Calculated properties

Calculations on MoNbSi2C4 (space group P3m1, #156) (P3m1 order with 30% unlike pairs) with mBEEF (remark: doubtful: it includes the strain energy of another functional's geometry) yield an energy relative to the P3m1 order with 40% unlike pairs of -57.85 meV/atom.
Calculations on Ga4N2PAs (space group P3m1, #156) (P3m1 order with 10% unlike pairs) with revTPSS (remark: doubtful: it includes the strain energy of another functional's geometry) yield an energy relative to the P3m1 order with 40% unlike pairs of -20.45 meV/atom.